Simulation summary

## RuCp2 adsorbed on bare monoclinic HfO2(-111), not dissociated, surface concentration 0.76E14 cm-2
r²SCAN+rVV10 results
remark: not checked against measurements
adsorption energy E_ads (negative = exothermic): -0.94 eV

## Gd in place of Hf at the 180° domain wall on (100) in polar orthorhombic (Pca21) Hf0.5Zr0.5O2, with the tetragonal pattern kept and the polar layers in register, cations ordered in planes that alternate along c, charge -1, defect at (0, 0, 0) of the non-polar parent's cell, one defect per 51 Å² of wall, wall moving with oxygen staying in its cation tetrahedron
r²SCAN on r²SCAN+rVV10 geometries results
remark: not checked against measurements; depends on the cell's width
barrier to domain-wall motion in the defect-free reference, same wall area: 0.292 eV